DFT results

According to SevenNet-l3i5 (machine-learned potential), an isolated sheet of ordered CrI₀.₅Br₂.₅ (remark: doubtful: the cell and its end members may not have kept one structure) has an enthalpy of mixing from the two-dimensional end members CrI₃ and CrBr₃ of the same structure type of 5.044 meV atom⁻¹.

According to DFT (PBEsol), an isolated sheet of CrIBr₂ (remark: doubtful: the cell and its end members may not have kept one structure) has an enthalpy of mixing from the two-dimensional end members CrI₃ and CrBr₃ of the same structure type of 6.442 meV atom⁻¹.